First-principles data

Task: estimate the r2SCAN+U+rVV10 result for Mn$_{5}$O$_{24}$Si$_{8}$Zr (P2).
Answer: formation energy -2.81 eV/atom

Task: estimate the r2SCAN result for As$_{2}$LiMoO$_{7}$ (C2).
Answer: formation energy -1.59 eV/atom